DFT results

Er2CuB4O10 [P2_1/c] / r2SCAN / B–O nearest-neighbor distance: 1.41 Å / Cu–O nearest-neighbor distance: 1.93 Å / Er–O nearest-neighbor distance: 2.19 Å
RbCdPuSe3 [Cmcm] / r²SCAN+rVV10 / Cd–Se nearest-neighbor distance: 2.60 Å / Pu–Se nearest-neighbor distance: 2.95 Å / Rb–Se nearest-neighbor distance: 3.43 Å
Eu6UO12 [R-3] / r2SCAN / U–O nearest-neighbor distance: 2.09 Å / Eu–O nearest-neighbor distance: 2.25 Å
Ba4Te3F2 [C2/m] / r²SCAN+rVV10 / Ba–F nearest-neighbor distance: 2.65 Å / Ba–Te nearest-neighbor distance: 3.35 Å
Ti9C2O4 [P-3c1] / r2SCAN / Ti–C nearest-neighbor distance: 2.07 Å / Ti–O nearest-neighbor distance: 2.09 Å
Ti3V3Ga2 [Pmm2] / r2SCAN / V–V nearest-neighbor distance: 2.46 Å / Ti–Ti nearest-neighbor distance: 2.47 Å / Ti–V nearest-neighbor distance: 2.48 Å / Ti–Ga nearest-neighbor distance: 2.74 Å / V–Ga nearest-neighbor distance: 2.75 Å
Ag5As [Cm] / r2SCAN / Ag–As nearest-neighbor distance: 2.87 Å / Ag–Ag nearest-neighbor distance: 2.88 Å
MoSi [Pnma] / r2SCAN / Mo–Si nearest-neighbor distance: 2.43 Å
Sr2EuRhO6 [P21/c] / r2SCAN / Rh–O nearest-neighbor distance: 1.94 Å / Eu–O nearest-neighbor distance: 2.24 Å / Sr–O nearest-neighbor distance: 2.52 Å
Ca2NiCu3 [P6_3/mmc] / r2SCAN / Cu–Cu nearest-neighbor distance: 2.51 Å / Ni–Cu nearest-neighbor distance: 2.59 Å / Ca–Ni nearest-neighbor distance: 3.03 Å
Ag7Te5 [C2/m] / r²SCAN+rVV10 / Ag–Te nearest-neighbor distance: 2.75 Å
NaCaNbO4 [Cmcm] / r2SCAN / Nb–O nearest-neighbor distance: 1.83 Å / Na–O nearest-neighbor distance: 2.24 Å / Ca–O nearest-neighbor distance: 2.32 Å
BaSrCrSnO6 [F-43m] / r²SCAN+U / Cr–O nearest-neighbor distance: 1.93 Å / Sn–O nearest-neighbor distance: 2.05 Å / Ba–O nearest-neighbor distance: 2.82 Å / Sr–O nearest-neighbor distance: 2.82 Å
Na3TlAs2 [Ibam] / r²SCAN+rVV10 / Tl–As nearest-neighbor distance: 2.51 Å / Na–As nearest-neighbor distance: 2.96 Å
Cm3AsS5Cl2 [Cc] / r2SCAN / As–S nearest-neighbor distance: 2.27 Å / d_NN(Cm–S): 2.77 Å / d_NN(Cm–Cl): 2.82 Å
LaPt2Si3 [I4/mmm] / r2SCAN / Si–Si nearest-neighbor distance: 2.34 Å / Pt–Si nearest-neighbor distance: 2.42 Å / La–Si nearest-neighbor distance: 3.20 Å
LaPdZn11 [C2/m] / r2SCAN / Pd–Zn nearest-neighbor distance: 2.53 Å / Zn–Zn nearest-neighbor distance: 2.53 Å / La–Zn nearest-neighbor distance: 3.22 Å
TlGdP2Se6 [P2_1] / r²SCAN+rVV10 / P–Se nearest-neighbor distance: 2.13 Å / Gd–Se nearest-neighbor distance: 2.99 Å / Tl–Se nearest-neighbor distance: 3.23 Å
Ag2Al [Pnma] / r2SCAN / Ag–Al nearest-neighbor distance: 2.76 Å
Ba2B4Se13 [P21/c] / r2SCAN / B–Se nearest-neighbor distance: 2.04 Å / Ba–Se nearest-neighbor distance: 3.37 Å
Cr2MnRuN [Amm2] / r2SCAN / Cr–N nearest-neighbor distance: 1.94 Å / Mn–N nearest-neighbor distance: 1.96 Å / Cr–Ru nearest-neighbor distance: 2.65 Å
Ti6NbNi5 [Cmmm] / r2SCAN / Ti–Ni nearest-neighbor distance: 2.56 Å / Ti–Nb nearest-neighbor distance: 2.66 Å
Ag4AuIn [C2/m] / r2SCAN / Ag–Ag nearest-neighbor distance: 2.87 Å / Au–In nearest-neighbor distance: 2.90 Å
C13H11NS2 [P-1] / r²SCAN+rVV10 / C–H nearest-neighbor distance: 1.08 Å / C–C nearest-neighbor distance: 1.21 Å / C–N nearest-neighbor distance: 1.31 Å / C–S nearest-neighbor distance: 1.75 Å